DFT results

scalar-relativistic Hartree-Fock gives a neutral S atom interacting with a neutral Ar atom in vacuum (lowest-energy electronic solution found, classical scattering integral over the repulsive part of the pair potential, energy as ECM) (remark: not checked against measurements) a momentum-transfer cross section at 100 eV of 3.41 Å², a momentum-transfer cross section at 300 eV of 1.95 Å², a momentum-transfer cross section at 1000 eV of 0.832 Å² and a momentum-transfer cross section at 3000 eV of 0.357 Å². r2SCAN with semicore states gives an O atom (bonded to 2 Ga and 1 Zn at 1.83 to 2.07 Å) in amorphous ternary oxide containing gallium and zinc in a mole ratio of 5 to 1 (quenched, defect-free, sample ID 2) (remark: such values missed their lab check; a learned potential made the glass) a ¹⁷O NMR quadrupolar coupling parameter C_Q of 5.05 MHz. rev-vdW-DF2//r2SCAN+rVV10 gives the etch step (*Si)SiH2Cl → *SiCl + SiH2(g) (SiH2 leaving) on hydrogen-terminated silicon (111) with one Si-H bond per top-layer atom (simulation box with 1.15 nm² in-plane area) (remark: r2SCAN+rVV10 missed its lab check on barriers; a lower path may exist; the products lie above the transition state; the saddle covers only part of the step; the saddle may be that of another motion) an activation barrier of 2.16 eV and a ΔE_overall (maximum of later-state minus earlier-state energy, incl. desorption) of 2.71 eV. transition-state theory on ωB97M-V//r2SCAN+rVV10 gives the reaction OH* + nPrCOOH → C4H7O2* + H2O (nPrCOOH = butanoic acid) on amorphous HfO2 with 6.7 OH per 100 Å² of surface (in-plane cell area 1.19 nm², pressure of the gas 10 Pa) (remark: r2SCAN+rVV10 missed its lab check on sticking probabilities; an upper limit; no saddle was found; one patch of a glass that a learned potential made; with estimated vibrations) a base-10 logarithm of the reactive sticking coefficient, 250 °C of 0.0. DFT-r2SCAN predicts that an interstitial hydrogen atom complexed with gallium replacing aluminum in aluminium nitride (defect charge +1, Cs point symmetry) (remark: the structure may be metastable in r2SCAN) has a H-N bond distance at the defect site of 1.010 Å, a H···N distance from the defect H atom to the nearest acceptor it points toward of 2.509 Å and a total spin moment m_spin of 0 μ_B. r2SCAN on r2SCAN+rVV10 geometries gives a surface Ga atom (bonded to 3 O, and to C of the adsorbate; 1.9 Å below the adsorbate-free surface's top heavy atom) beside reacted AlMe3 (split into C2H6Al (on O) and CH3 (on Ga)) on a-InGaZnO4 functionalized with OH at 6.9 groups/nm² (adsorption density 0.86 nm⁻²) (remark: one small patch, and a learned potential made the glass; the surface is metastable, as it has a lower form; other products may be lower) a Bader charge on Ga in the ground state of 1.65 e and a final-state Bader charge of Ga, including the core-hole charge of 2.01 e. r2SCAN (VASP) predicts that N substituting for As at an intrinsic stacking fault (ISF) on (111) in gallium monoarsenide in #216 (defect charge 0, its bulk site taken as zero) (remark: not checked against measurements) has a site energy E_site in hexagonal (ABA) stacking at a distance of 0.4 Å from the central plane of the fault in the anion-face direction of 0.031 eV, an E_site at d = 2.9 Å from the fault center (cation-face side, hexagonal layer) of 0.028 eV, a relative defect energy ΔE at a cubic (k) site 3.7 Å from the fault mid-plane towards the anion-polar face of 0.010 eV and a relative defect energy ΔE at a cubic (k) site 10.2 Å from the fault mid-plane towards the anion-polar face of 0.001 eV. PBEsol on rescaled r2SCAN geometries gives an excess chlorine atom in a-Ta2N (average over simulation cells, zero-point energy not included) (remark: not checked against measurements; the glass itself settled at a site, which makes this unsure; a most stable site has a host atom moved to another place, and a lower one may have been missed; a cell of the glass isn't fully settled; a learned potential made the glass) an energy of solution per solute atom at the most favorable site with respect to gas-phase Cl2 of -0.89 eV. rev-vdW-DF2 gives CH3C(CH2)NCCH2 adsorbed on the Si-terminated NiSi2(111) surface (remark: this method missed its lab check) an adsorption energy ΔE_ads (exothermic negative) of -2.42 eV and a formation energy relative to CH4(g), NH3(g) and H2(g) of 5.07 eV. harmonic transition-state theory on rev-vdW-DF2 gives *CH2CCH → *CH2CC + *H over Cu(111) (remark: this method missed its lab check on barriers) a log10(kf/s⁻¹) at 200 °C of -0.7, a log10(kf/s⁻¹) at 300 °C of 1.7, a log10(kf/s⁻¹) at 400 °C of 3.4 and a log10(k_rev/s⁻¹) at 300 °C, per site at unit coverages of 4.9. RPBE//rev-vdW-DF2 predicts that the elementary step CCHCHCCHC(C)O* + * → CCHCHCCHCO* + C* on Rh(211) has a barrier height from the adsorbed reactant to the transition state of 0.82 eV. rev-vdW-DF2//r2SCAN+rVV10 gives trimethylaluminium adsorbed on a full inhibitor layer of acetic acid (bound by AcOH + OH* → C2H3O2* + H2O; 5.4 per nm²), less one molecule per cell, on amorphous Al2O3 with 7.2 OH per 100 Å² of surface (1.11 nm² of surface per supercell) (remark: not checked against measurements; one patch of a glass that a learned potential made; the reference layer relaxed to a lower form; the slab has a lower form) an energy change on adsorption of the intact molecule (negative if bound) of -1.25 eV. r2SCAN + Boltzmann transport with a constant mean free path gives YPtAs in #194 (r²SCAN geometry) (remark: not checked against measurements) a transverse orbital magnetoresistance ratio averaged over three axes for field times mean free path of 100 T nm of 0.71 %, a transverse orbital magnetoresistance ratio averaged over three axes for field times mean free path of 1000 T nm of 24 %, a longitudinal orbital MR ratio [ρ(B) − ρ(0)]/ρ(0) at Bℓ = 100 T nm, three-axis mean of 0.22 % and a longitudinal orbital MR ratio [ρ(B) − ρ(0)]/ρ(0) at Bℓ = 1000 T nm, three-axis mean of 6.0 %. rev-vdW-DF2 predicts that H transfer from H2O* to Me-amd* to form HMe-amd* and OH* on Ir(111) (HMe-amd: N,N'-dimethylacetamidine, Me-amd: N,N'-dimethylacetamidinate) (remark: this method missed its lab check; the top lies below the separated reactants or products) has an activation energy relative to the separately adsorbed reactants of 0.35 eV. DFT-HSE06 gives vanadium replacing germanium in cristobalite-like germanium(IV) selenide in #122 (remark: a charge may not be stable; a further charge may be stable; this method missed its lab check) a lowest stable defect charge state of -3 e. r2SCAN+rVV10 predicts that the reaction Si-H + H2 → Si-H + H2 of one molecule with one Si-H bond in hydrogenated silicon nitride glass (SiN:H, H atomic fraction 20%) represented by Si44N62H26 (one site selected as typical, initial bond length 1.45 Å, attacked Si linked to 1 H and 3 N, leaving-group H to 1 Si) (remark: not checked against measurements; the glass is a bond-switching model) has an encounter complex energy relative to the infinitely separated molecule and glass of 0.51 eV. r2SCAN+rVV10 predicts that the reaction GeH4(g) + Cl* → H* + GeH3Cl(g) (exchange with a surface group; the two bonds swap partners) at a surface Si atom on Cl-covered Si0.5Ge0.5(001)-2×1, strained to the lattice of Si (−2.0%) (2.36 nm² cell) (remark: one random arrangement of the alloy) has a transition-state interatomic distance of the H–Si bond made in the reaction of 1.58 Å, a transition-state interatomic distance of the Ge–Cl bond made in the reaction of 2.62 Å, a d(H–Ge) at the TS (bond cleaved) of 1.86 Å, a d(Si–Cl) at the TS (bond cleaved) of 2.45 Å and a lower bound on ν_imag at the transition state of 283 cm-1. ωB97M-V//ωB97X-D3(BJ) gives TiClBr3 → TiClBr2 + Br (gas phase) (remark: not checked against measurements; unsure, as CCSD(T) disagrees) a bond dissociation energy at 0 K of 2.84 eV. PBEsol on r2SCAN+rVV10 geometries predicts that an isolated slab with 6 metal-atom layers built from bulk P21/c Hf0.5Zr0.5O2 in the (010) orientation (alternating Hf/Zr layers, 1 substitution(s) of 2 F for one O per 27 Å² cell on each side) (remark: not checked against measurements) has a surface energy σ (mean of both faces, relative to the crystal and free HF and H2O at 0 K) of 0.24 J/m2, a relative energy (references: monoclinic P21/c bulk, free HF and free H2O, 0 K) of 67.5 meV per cation, a substitution energy per O replaced with 2 F, relative to the clean slab, with HF as reactant and H2O as by-product (negative if exothermic) of -1.909 eV and a magnitude of the vacuum-level step across the film of 0.24 eV. DFT-HSE06 gives iron on gallium's site with extra hydrogen near the interface of amorphous SiO2 on amorphous InGaZnO4, model 2 (4.1 Å into the a-InGaZnO4 from interface 1) (remark: one site in one model; not checked against measurements) an EB, positive when bound, relative to interstitial H 5.0 Å deep in amorphous InGaZnO4, EF at the centre of the amorphous InGaZnO4 gap of 0.31 eV and a H dissociation energy to interstitial H 5.0 Å into a-InGaZnO4, EF at the CBM of a-InGaZnO4 of 0.31 eV. rev-vdW-DF2 predicts that an ordered monolayer of the amine C6H7N (R-NH2 → RNH2*, R = phenyl) on clean Ru(0001) (molecular coverage 4.54 nm⁻², 2 per periodic cell) (remark: not checked against measurements) has a φ (uncoated substrate) of 5.33 eV. r2SCAN-D4//ωB97X-D3(BJ) predicts that the gas-phase ion-pair formation e⁻ + AlH2(OiPr) → AlH2⁻ + OiPr⁺ (rearranged) + e⁻ (remark: not checked against measurements) has a reaction threshold energy from thermochemistry at 0 K of 9.48 eV. PBEsol + defect scattering theory predicts that chlorine replacing copper in Cu3Al in #59 (4e Wyckoff site of Cu, a shorter than b) (remark: not checked against measurements) has an average residual resistivity per at.% over crystal directions, dilute limit of 15.5 μΩ cm per at.%. Experimentally, the (321) surface of Mo (Im-3m) has a work function of 4.14 eV ((321) face, relative to emitter average, field emission). RPBE//rev-vdW-DF2 gives the (321) surface plane of molybdenum in #229 (remark: not checked against measurements) a work function Φ of 4.05 eV.